Computed values

harmonic transition-state theory on RPBE//rev-vdW-DF2 gives Mo(CH2CHCHCH2)3* dissociation to Mo(CH2CHCHCH2)2(CH2CHCHCH)* + H* at the (110) surface of molybdenum a decadic logarithm of the forward rate coefficient in s⁻¹ at 200 °C of 11.7, a decadic logarithm of the forward rate coefficient in s⁻¹ at 300 °C of 11.9, a decadic logarithm of the forward rate coefficient in s⁻¹ at 400 °C of 12.1, a log10 of the reverse reaction rate per site in s⁻¹ at unit coverages and 300 °C of 3.4 and a log10 of the reactive uptake coefficient per gas-surface collision at T = 300 °C of 0.0.

harmonic transition-state theory on optB88-vdW//rev-vdW-DF2 gives the reaction Ru(tmm)(CO)3* → Ru(tmm)(CO)2* + CO* on Ru(10-15) precovered with 11.8 H per nm² (1.69 nm² cell, tmm: trimethylenemethane) (remark: the same calculation in rev-vdW-DF2 missed its lab check on clean surfaces' barriers; a ligand is bound by another atom than usual; may be too fast, as any rise to the separated fragments isn't counted) a decadic logarithm of the forward rate coefficient in s⁻¹ at 200 °C of 12.9, a decadic logarithm of the forward rate coefficient in s⁻¹ at 300 °C of 12.9 and a decadic logarithm of the forward rate coefficient in s⁻¹ at 400 °C of 12.9.